First-principles data

Formula	Space group	Case	Method	Remark	Result
MoFe₂Al	#139	-	SevenNet-l3i5 (machine-learned potential)	doubtful	bulk modulus B0 232 GPa
Ag₂CuSb	#31	-	PBE+D3	-	calculated bandgap 0.0 eV
Ca₄Al₂TaNbO₁₂	#139	-	LDA	doubtful	harmonic mean of the directional hole effective masses 1.320 mₑ
Ca₂TiMnO₆	#123	-	PET-OMat-S (machine-learned potential)	not the ground state	C44 92.23 GPa
ZrTiN₂	#123	-	SevenNet-0 (machine-learned potential)	-	V/N 11 Å^3/atom
tetragonal diplatinum silicide	-	uniaxial strain ∥ [100]: +3.6%, transverse dimensions constant	CHGNet 0.3.0 (machine-learned potential)	without LO-TO splitting	highest Γ-point phonon frequency 208 cm^-1
KZn₄AsO₃	#187	-	PBE+D3(BJ)	-	calculated bandgap 0.0 eV
Sr₂RuSnO₆	#87	uniaxial strain ∥ [110]: +1.5%, transverse dimensions constant	PBE	not the ground state	N(E) within ~0.2 eV of EF 0.372 states/eV per atom; spin polarization near the Fermi level -99.31 %; maximum site-projected spin moment 1.419 Bohr magnetons; total energy per atom referenced to zero strain 1.564 meV atom⁻¹; stress along the uniaxial loading direction (positive for tension) 3.301 GPa